CoGa2 in P4/mmm, on the lattice of AgGa2 | PBE | mean nearest-neighbor separation 2.618 Å | average Co-site bond length (12 nearest neighbors) 2.752 Å
tetragonal ordered In$_{0.25}$Ga$_{0.25}$Al$_{0.5}$N in I-42m, No. 121, +4.5% [100]/[001] shear strain | PBE | mean nearest-neighbor separation 1.948 Å | minimum first-shell distance around Ga 1.957 Å | longest Ga bond length in the first coordination shell 1.989 Å